First-principles data

Compound  Symmetry  System  Functional  Remark  Result
MnFe2Ga  Immm  (100) surface, 8.8 Å film  DFT (r2SCAN)  -  average nearest-neighbor distance 2.516 Å; z$_{max}$ − z$_{min}$ of the slab's atomic positions 8.345 Å; shortest interatomic contact 2.433 Å
monoclinic GeSi$_2$Sn$_3$  No. 8  (010) surface, d$_{slab}$ = 6.4 Å, hydrogen termination  DFT (r2SCAN)  -  surface formation energy with respect to the bulk and H$_2$ molecules 0.281 J/m²
Hf3Ta2NbN6  P3m1  neutral Nb vacancy, 48-atom cell, from the pure elements  DFT-PBEsol  -  E$_{form}$ 3.2 eV
tetragonal NiRuSb$_2$Ti$_2$  No. 122  (110) surface, 8.5 Å slab  HISS  -  ionization potential 4.7 eV
orthorhombic Hf$_2$NiSi$_3$  No. 69  -  DFT-PBEsol  -  V/N 15 Å^3/atom
Hf$_3$MoRu$_2$  -  (110) thin film, thickness of about 11 Å, with substitution of the outermost Ru by Fe  DFT (r2SCAN)  doubtful  electron work function 4.5 eV
rhombohedral ordered Hg$_{0.75}$Zn$_{0.25}$Se$_{0.5}$Te$_{0.5}$  No. 160  -  Stillinger-Weber (force field)  -  V/N 29 Å^3/atom
tetragonal Ba$_2$S$_6$Th  No. 137  (100) surface, 10.9 Å slab  PET-OMat-S (machine-learned potential)  -  surface energy 0.4 J/m²
orthorhombic PtSi$_2$  No. 58  (001) surface, 12.5 Å slab  r²SCAN+SOC  -  near-Fermi-level density of states (DOS, window half-width ≈ 0.2 eV) 0.459 states/eV per atom
tetragonal AgCo$_4$Se$_8$  No. 119  neutral missing selenium atom (VSe) (3-fold site), 26-atom supercell, elemental reference states  MACE-MPA-0 (machine-learned potential)  -  E$_{form}$ 1.7 eV
Hf2ZrTiS8  Pm  sheet, 1 layer  TASK  -  E$_{vac}$ − E$_{CBM}$ 5.4 eV
HfTi5Ga6  Immm  neutral Ga vacancy (next to 4 Ga, 2 Hf and 6 Ti), 36-atom cell  DFT (r2SCAN)  -  average nearest-neighbor outward relaxation at the defect site -0.014 Å; largest host-atom relaxation distance 0.058 Å
trigonal Al$_3$CoIrNi  No. 156  -  DFT (r2SCAN)  -  near-Fermi-level density of states (DOS, window half-width ≈ 0.4 eV) 0.264 states/eV per atom; near-E$_F$ spin polarization 33.49 %; largest single-site spin moment (m$_{max}$) 1.185 μB
orthorhombic ordered Mg$_{0.4}$Cd$_{0.6}$S$_{0.2}$Te$_{0.8}$  No. 44  -  SevenNet-0 (machine-learned potential)  without LO-TO splitting  ω$_{max}$(Γ) 326 cm⁻¹
orthorhombic Co$_5$GaMn$_6$  No. 65  (010) surface, 12.0 Å slab  DFT-PBEsol  -  near-Fermi-level density of states (DOS, window half-width ≈ 0.2 eV) 0.963 states/eV per atom; near-E$_F$ spin polarization 29.63 %; largest single-site spin moment (m$_{max}$) 3.251 μB
orthorhombic Au$_3$KSn$_3$  No. 59  (001) surface, 9.3 Å slab  TM  -  electron work function 4.3 eV